rhombohedral Ba3 O9 W2 in R-3c (+2.25% [1-100]/[0001] shear strain) was studied in PET-OMAD-S (machine-learned potential), where its energy relative to the unstrained cell equals 0.286 meV/atom and its shear stress equals 0.295 GPa.

tetragonal barium titanate in P4mm (under biaxial strain of +1% in the (001) plane) was studied in PET-OMat-S (machine-learned potential), where its energy relative to the unstrained cell equals 1.860 meV/atom and its mean in-plane stress, positive in tension equals 2.223 GPa.